Nb6SiSb (Pm-3, cubic) by r2SCAN meta-GGA → volume per atom 18 Å3/atom
PtIr2 (P-3m1, trigonal) by r2SCAN meta-GGA → formation energy 0.0 eV/atom